First-principles data

| formula | symmetry | case | functional | mean nearest-neighbour distance [Å] | mean bond length between the Pb site and its 4 nearest neighbours [Å] |
|---|---|---|---|---|---|
| monoclinic lead zinc selenide (Pb₂ZnSe₃) | No. 9 | using the Cd₂ZnSe₃ cell parameters | HSE06 | 2.575 | 2.959 |